DFT results

- BiSbS<sub>3</sub> (space group Pnma): r2SCAN+rVV10 total magnetic moment per atom 0.00 μ_B/atom
- AlGeF5 (space group P212121): r2SCAN ΔE<sub>f</sub> -3.11 eV per atom
- fluorite-type Al<sub>2</sub>Cu: r2SCAN+rVV10, harmonic lowest zone-centre optical mode frequency calculated with r2SCAN (negative if imaginary) 272 cm-1, highest optical phonon frequency at the Gamma point calculated with r2SCAN without LO/TO splitting 295 cm-1, lowest cell-doubling phonon frequency (r2SCAN, negative if imaginary) 114 cm-1, r2SCAN imaginary soft-mode frequency (most negative value, 0 if none) 0 cm-1, ω<sub>max</sub> (r2SCAN) 337 cm-1, mean phonon wavenumber at the r²SCAN level 235 cm-1
- V<sub>3</sub>Cd<sub>2</sub>AgSr<sub>2</sub>O<sub>12</sub> (space group I4<sub>1</sub>/acd), temperature: 300: r2SCAN c-axis lattice thermal conductivity at 300 K from the Boltzmann transport equation with r2SCAN 1.23 W/mK
- ZnIrZrCa<sub>7</sub> (space group Cmcm), wavelength: 633, thickness: 10: r2SCAN CIELAB yellow-blue coordinate b* 20, C* (CIE L*C*h) 21, fraction of incident solar radiation absorbed by a flat surface 38 %, daylight transmittance at a film thickness of 10 nm 57 %, width of the energy window where the principal components of Re ε differ in sign 0.00 eV, 633 nm reflectivity contrast between light polarizations 5 points
- Hf<sub>12</sub>Mg<sub>3</sub>YC<sub>4</sub>N<sub>12</sub> (space group Fmm2): r2SCAN mass per unit volume 11.05 g/cm3, formation energy ΔE<sub>cp</sub> relative to the most competing phases 36 meV atom⁻¹, cohesion energy 7.06 eV per atom, density of states at the Fermi level 0.15 per eV per atom
- LiTiO<sub>5</sub>As (space group C2/c): the Bethe-Salpeter equation (on r2SCAN's bands) S<sub>1</sub> exciton binding energy (BSE) 1.005 eV, energy of the first bright exciton relative to the lowest singlet exciton 0.000 meV, energy of the first non-dark singlet exciton relative to the lowest singlet 0.000 meV, total oscillator strength f<sub>tot</sub> of the first bright exciton 2.05 per nm³, f<sub>osc</sub> (first bright exciton, optimal polarization) 6.2 per nm³, exciton singlet–triplet splitting 74.8 meV
- VCdO<sub>3</sub> (space group P-1): r2SCAN+U, with HSE06's ε∞ max. Gamma-point phonon frequency (incl. LO/TO splitting) 827 cm-1, greatest of the three principal refractive indices 2.39
- GaNbSi (space group Fdd2), spin-orbit: if heavy: phonons alone in r2SCAN, at 300 K intrinsic (phonon-limited) resistivity ρ at 300 K 20.69 μΩ·cm, r2SCAN electron mean free path at 300 K, including any spin-orbit correction 8.7 nm
- ZrTe5 (space group Cmcm): HSE06 with spin-orbit coupling HSE06+SOC band gap 0.05 eV, HSE06 topological band gap 0.05 eV
- V2O5 (space group Pmmn): HSE06 calculated VBM–CBM gap 3.73 eV; vs lab value: band gap 2.17 eV (n-type, bulk oxide)
- GaGe<sub>2</sub>AsH<sub>2</sub>Cl<sub>2</sub> (space group P3m1): r2SCAN+rVV10 total magnetic moment per atom 0.00 μ_B/atom
- YLuRbSbO<sub>6</sub> (space group C2): r2SCAN average volume per atom 16.4 Å^3/atom
- PtZn4 (space group Cmcm), (010) surface: r2SCAN work function φ 4.59 eV
- MgSb<sub>2</sub> (space group I4<sub>1</sub>22), temperature: 300: derived from AMSET without the carriers' screening of phonons (r2SCAN's bands fitted to HSE06's, with spin-orbit coupling), and from the phonons' Boltzmann equation (r2SCAN+rVV10) peak n-type ZT at 600 K with the lattice thermal conductivity scaled from 300 K 1.07
- Sn<sub>2</sub>Ba<sub>3</sub>O<sub>5</sub>S<sub>2</sub> (space group P4/mmm): r2SCAN+rVV10 (remark: or more) hole effective mass in the heaviest direction 50 m0